We ran rev-vdW-DF2 on WF6 adsorbed on bare W(110) (coverage 0.88 per nm², intact) (remark: at best metastable, as a reacted form is lower in r2SCAN+rVV10) and found that its shortest F-W bond length between adsorbate and surface is 2.11 Å.